First-principles data

At the SevenNet-0 (machine-learned potential) level, PdAuSn8 in C222 (remark: without LO-TO splitting) shows an ω_max(Γ) of 125 cm⁻¹.
At the GGA-PBE level, orthorhombic ClCuGaP in No. 24 shows an a-axis lattice constant of 5.649 Å, a cell parameter along the b axis of 5.789 Å and a cell length c of 10.73 Å.
At the GGA-PBEsol level, the (001) surface of Pt2GeSi in P21 (10.9 Å film) shows a nearest-neighbor distance averaged over all atoms of 2.414 Å, an extent of the slab's atomic coordinates along the surface normal of 8.738 Å and a shortest interatomic distance of 2.394 Å.
At the r2SCAN+rVV10 level, Ti(Al) in hexagonal AlBNP in No. 187 (substituted fraction x = 1/9) (remark: doubtful: the moment doesn't fit the electron count, so bands are partly filled on this k-mesh) shows a net spin magnetic moment per cell of 0.556 Bohr magnetons and a largest local magnetic moment (spin contribution) of 0.051 Bohr magnetons.
According to GGA-PBE, the (110) surface of L10 FePd in P4/mmm (11.5 Å film) has a N(E) within ~0.2 eV of EF of 0.890 states/eV per atom, a spin polarisation in the vicinity of the Fermi level of -56.34 % and a largest local magnetic moment (spin contribution) of 3.133 Bohr magnetons.
At the GGA-PBE level, Hf2TiSnO8 in P2 shows a compression modulus of 171 GPa.
At the r2SCAN+rVV10 level, hexagonal TaTe4W in No. 187 (remark: doubtful: the average over energy may be far from the value at the Fermi level itself, and can even change the other way) shows a N(E) within ~0.4 eV of EF of 0.411 states/eV per atom.
According to GGA-PBEsol, the (100) surface of MoSiO4 in Cmmm (9.5 Å film) has a nearest-neighbor distance averaged over all atoms of 1.819 Å, an extent of the slab's atomic coordinates along the surface normal of 8.855 Å and a shortest interatomic distance of 1.670 Å.